Simulation summary

PdPt3Ge4 (Pm) | DFT (PBE) | DOS near EF (about ±0.2 eV) 0.274 states/eV per atom
PbPtSi (F-43m) | optB88-vdW | DOS near EF (about ±0.2 eV) 0.407 states/eV per atom | avg. Fermi velocity vF 8.192 10⁵ m/s
HfMoSi (P3m1) | WC | DOS near EF (about ±0.2 eV) 0.525 states/eV per atom | avg. Fermi velocity vF 4.146 10⁵ m/s
Al3Cu2Ru5 (P2/m), pressure: 20 GPa | DFT (PBEsol) | DOS near EF (about ±0.2 eV) 0.929 states/eV per atom
Au2Na (Fd-3m) | WC | DOS near EF (about ±0.2 eV) 0.228 states/eV per atom
L12 Pt3Sn (Pm-3m) | r2SCAN meta-GGA | DOS near EF (about ±0.2 eV) 0.275 states/eV per atom | avg. Fermi velocity vF 3.128 10⁵ m/s
C3Si2 (Imma), pressure: 9 GPa | optB86b-vdW (remark: doubtful: the k-mesh, or the interpolation on it, may be too coarse) | DOS near EF (about ±0.2 eV) 0.235 states/eV per atom
GePb (F-43m) | LDA (VWN) | DOS near EF (about ±0.2 eV) 0.176 states/eV per atom | avg. Fermi velocity vF 8.418 10⁵ m/s
AsHTe3 (R-3) | DFT-LDA | DOS near EF (about ±0.2 eV) 0.492 states/eV per atom
InNbO2 (R-3m) | DFT (PBEsol) | DOS near EF (about ±0.2 eV) 0.490 states/eV per atom | avg. Fermi velocity vF 5.119 10⁵ m/s
InBP2 (P3m1), +3% uniaxial strain along [0001] | MS2 | DOS near EF (about ±0.2 eV) 0.085 states/eV per atom
RuW (R-3m) | DFT (PBE) | DOS near EF (about ±0.2 eV) 0.920 states/eV per atom | avg. Fermi velocity vF 5.698 10⁵ m/s
Cd7Sn (P4/mmm) | DFT (PBEsol) | DOS near EF (about ±0.2 eV) 0.365 states/eV per atom
C4NbWZr2 (C2/m) | DFT (PBE) | DOS near EF (about ±0.2 eV) 0.333 states/eV per atom
TaIrCo2 (P4/mmm) | r2SCAN meta-GGA | DOS near EF (about ±0.2 eV) 0.626 states/eV per atom | avg. Fermi velocity vF 3.443 10⁵ m/s
BaS2Zr (R-3m), ε_[1-100] = +0.75%, uniaxial | DFT (PBE) | DOS near EF (about ±0.2 eV) 0.514 states/eV per atom | avg. Fermi velocity vF 3.831 10⁵ m/s | E_strained − E_unstrained 0.215 meV per atom | uniaxial stress (tension positive) 0.477 GPa